DFT results

Task: estimate the PBEsol result for a random distribution of Nb on the Mo sublattice of Mo (Im-3m) (concentration of 25.0 per 100 host sites).
Answer: DOS at E$_F$ 0.51 states/(eV atom)

Q: What does RPBE on rescaled r2SCAN geometries give for a freestanding 1.12-nm-thick (110)-oriented thin film of W (Im-3m) (5 layers of atoms, upper face decorated with ordered nitrogen adatoms at an areal density of 7 nm⁻²)?
A: The density of states at the Fermi energy per conductor atom is 0.632 states/(eV atom).

Q: What does LDA on PBEsol geometries give for a random distribution of Ge on the Ir sublattice of Ir (Fm-3m) (concentration of 12.0 per 100 host sites)?
A: The DOS at E$_F$ is 0.86 states/(eV atom).

Task: estimate the RPBE on rescaled r2SCAN geometries result for a freestanding 2.96-nm-thick (110)-oriented thin film of Rh (Fm-3m) (number of atomic layers N = 22) (remark: functionals differ widely on its moments).
Answer: DOS at E$_F$ 1.53 states/(eV atom)